Relaxed structures from a DFT study of BH2Cl adsorbed on Rh(100)

They can include metastable forms and reference structures, such as a clean host or a free molecule. Learned potentials proposed many of the starting structures, and made any amorphous part.

A slab (BClH2Rh80), relaxed in rev-vdW-DF2 with the first 48 atoms held:
84
Lattice="10.7803 0 0 0 10.7803 0 0 0 22.5" pbc="T T F"
Rh 0 0 6
Rh 2.695 0 6
Rh 5.39 0 6
Rh 8.085 0 6
Rh 0 2.695 6
Rh 2.695 2.695 6
Rh 5.39 2.695 6
Rh 8.085 2.695 6
Rh 0 5.39 6
Rh 2.695 5.39 6
Rh 5.39 5.39 6
Rh 8.085 5.39 6
Rh 0 8.085 6
Rh 2.695 8.085 6
Rh 5.39 8.085 6
Rh 8.085 8.085 6
Rh 1.347 1.347 7.906
Rh 4.043 1.347 7.906
Rh 6.738 1.347 7.906
Rh 9.433 1.347 7.906
Rh 1.347 4.043 7.906
Rh 4.043 4.043 7.906
Rh 6.738 4.043 7.906
Rh 9.433 4.043 7.906
Rh 1.347 6.738 7.906
Rh 4.043 6.738 7.906
Rh 6.738 6.738 7.906
Rh 9.433 6.738 7.906
Rh 1.347 9.433 7.906
Rh 4.043 9.433 7.906
Rh 6.738 9.433 7.906
Rh 9.433 9.433 7.906
Rh 0 0 9.811
Rh 2.695 0 9.811
Rh 5.39 0 9.811
Rh 8.085 0 9.811
Rh 0 2.695 9.811
Rh 2.695 2.695 9.811
Rh 5.39 2.695 9.811
Rh 8.085 2.695 9.811
Rh 0 5.39 9.811
Rh 2.695 5.39 9.811
Rh 5.39 5.39 9.811
Rh 8.085 5.39 9.811
Rh 0 8.085 9.811
Rh 2.695 8.085 9.811
Rh 5.39 8.085 9.811
Rh 8.085 8.085 9.811
Rh 1.358 1.335 11.714
Rh 4.046 1.348 11.728
Rh 9.43 1.349 11.731
Rh 6.748 1.362 11.741
Rh 1.342 4.039 11.739
Rh 4.034 4.044 11.73
Rh 6.734 4.045 11.742
Rh 9.426 4.042 11.749
Rh 1.34 6.734 11.731
Rh 4.039 6.741 11.726
Rh 6.748 6.73 11.736
Rh 9.434 6.731 11.739
Rh 1.344 9.429 11.737
Rh 4.042 9.434 11.726
Rh 6.737 9.436 11.726
Rh 9.438 9.432 11.735
Rh 2.691 2.687 13.549
Rh 2.702 5.396 13.548
Rh 5.37 5.395 13.546
Rh 0.005 0.02 13.553
Rh 2.693 0.003 13.553
Rh 8.069 2.633 13.616
Rh 5.369 2.693 13.551
Rh 10.772 2.722 13.606
Rh 8.053 5.457 13.611
Rh 0.002 8.09 13.555
Rh 2.698 8.088 13.553
Rh 5.388 8.087 13.553
Rh 8.082 8.107 13.551
Rh 5.388 10.779 13.554
Rh 8.087 10.763 13.552
Rh 0.022 5.418 13.675
B 10.378 3.973 15.257
H 10.771 5.292 15.363
Cl 8.401 4.037 15.602
H 0.077 3.473 16.245

A slab (BClH2Rh80), relaxed in rev-vdW-DF2 with the first 48 atoms held:
84
Lattice="10.7803 0 0 0 10.7803 0 0 0 22.5" pbc="T T F"
Rh 0 0 6
Rh 2.695 0 6
Rh 5.39 0 6
Rh 8.085 0 6
Rh 0 2.695 6
Rh 2.695 2.695 6
Rh 5.39 2.695 6
Rh 8.085 2.695 6
Rh 0 5.39 6
Rh 2.695 5.39 6
Rh 5.39 5.39 6
Rh 8.085 5.39 6
Rh 0 8.085 6
Rh 2.695 8.085 6
Rh 5.39 8.085 6
Rh 8.085 8.085 6
Rh 1.347 1.347 7.906
Rh 4.043 1.347 7.906
Rh 6.738 1.347 7.906
Rh 9.433 1.347 7.906
Rh 1.347 4.043 7.906
Rh 4.043 4.043 7.906
Rh 6.738 4.043 7.906
Rh 9.433 4.043 7.906
Rh 1.347 6.738 7.906
Rh 4.043 6.738 7.906
Rh 6.738 6.738 7.906
Rh 9.433 6.738 7.906
Rh 1.347 9.433 7.906
Rh 4.043 9.433 7.906
Rh 6.738 9.433 7.906
Rh 9.433 9.433 7.906
Rh 0 0 9.811
Rh 2.695 0 9.811
Rh 5.39 0 9.811
Rh 8.085 0 9.811
Rh 0 2.695 9.811
Rh 2.695 2.695 9.811
Rh 5.39 2.695 9.811
Rh 8.085 2.695 9.811
Rh 0 5.39 9.811
Rh 2.695 5.39 9.811
Rh 5.39 5.39 9.811
Rh 8.085 5.39 9.811
Rh 0 8.085 9.811
Rh 2.695 8.085 9.811
Rh 5.39 8.085 9.811
Rh 8.085 8.085 9.811
Rh 1.348 1.349 11.735
Rh 4.045 1.348 11.742
Rh 6.733 1.349 11.732
Rh 9.433 1.35 11.728
Rh 1.339 4.037 11.723
Rh 4.043 4.044 11.739
Rh 6.745 4.037 11.719
Rh 9.432 4.044 11.733
Rh 1.35 6.737 11.74
Rh 4.045 6.74 11.723
Rh 6.736 6.739 11.737
Rh 9.437 6.739 11.742
Rh 1.34 9.442 11.718
Rh 4.042 9.431 11.738
Rh 6.745 9.442 11.713
Rh 9.431 9.429 11.734
Rh 2.69 2.7 13.575
Rh 5.4 2.688 13.554
Rh 8.086 2.686 13.552
Rh 10.772 2.693 13.553
Rh 2.702 5.405 13.63
Rh 5.385 5.404 13.631
Rh 8.083 5.388 13.574
Rh 10.777 5.391 13.555
Rh 0.009 8.09 13.553
Rh 2.7 8.079 13.601
Rh 5.379 8.089 13.603
Rh 8.083 8.1 13.552
Rh 0.002 10.777 13.553
Rh 2.691 10.774 13.552
Rh 5.394 10.772 13.552
Rh 8.082 10.778 13.552
H 2.706 4.025 14.731
H 6.76 5.393 14.734
B 4.034 6.745 14.702
Cl 4.011 6.9 16.47
